Calculated properties

r2SCAN gives Ca$_{2}$RuPtO$_{6}$ (C2/m, monoclinic) a ⟨d$_{NN}$⟩ (Pt site, 6-fold coordination) of 2.039 angstrom.
PBEsol gives MgTe$_{2}$ (R-3m, rhombohedral) a mean density of states in a window of roughly ±0.2 eV centred on E$_{F}$ of 0.180 states/eV per atom and a mean magnitude of the group velocity on the Fermi surface of 3.381 10⁵ m/s.